Simulation summary

We ran HSE06 on r2SCAN geometries on an O atom (bonded to 2 In and 2 Zn at 1.98 to 2.20 Å) in a-In-Zn-O (cation ratio In:Zn = 1:1) (sample 6, generated by quenching, no defect introduced) (remark: such values missed their lab check; a learned potential made the glass) and found that its ¹⁷O C_Q is 3.86 MHz.
We ran r2SCAN+rVV10 on a C atom (bonded to O and 2 C; one of 2 alike) of intact adsorbed acetylacetone (enol) on AlN(0001), with three F for every four top Al atoms (coverage 1.00 per nm²) (remark: the slab has an unscreened polarization field; a bond of the surface opens) and found that its C–O bond length is 1.27 Å, its shortest C–C bond length is 1.42 Å, its maximum C–C bond length is 1.47 Å and its height above the topmost non-hydrogen atom of the adsorbate-free surface is 1.1 Å.
When gaseous Al(N(CH3)2)2(Me-amd) (10 Pa in 100 Pa of N2, Me-amd: N,N'-dimethylacetamidinate) is calculated with unimolecular rate theory on r2SCAN-D4//PBE0-D3(BJ) (remark: the same calculation in ωB97M-V missed its lab check on main-group rates), the log10 of the total unimolecular decomposition rate constant in s⁻¹ at 400 °C, one-step channels is -0.7.
When ZrO2:Y (Pca2₁, 12.5% cation-site substitution, 3.12% of O sites vacant for charge balance) (coherent with the (111) plane of the polar phase at 0% biaxial strain, in its own most stable orientation, one SQS supercell (Zr28Y4O62)) is calculated with HSE06 on r2SCAN+rVV10 geometries (remark: not checked against measurements), the theoretical bandgap (counting any defect levels) is 4.96 eV.